When the reaction C2H2(g) → C2H2* (addition to dangling bonds; one C atom bonds to each site) at two top atoms that surface each other across a trough (bare Si and bare Si) on H-terminated Si(110) except at the reaction site (A = 1.25 nm² per surface cell) is calculated with transition-state theory on HSE06-D3(BJ)//r2SCAN+rVV10 (remark: r2SCAN+rVV10 missed its lab check on barriers), the log10(rate/s⁻¹) per free site from the gas at 1 Torr, 600 °C is 4.8, the log10(rate/s⁻¹) per free site from the gas at 1 Torr, 800 °C is 4.8 and the log10 of the rate coefficient in s⁻¹ for crossing the barrier out of the adsorbed state at 400 °C is 11.5.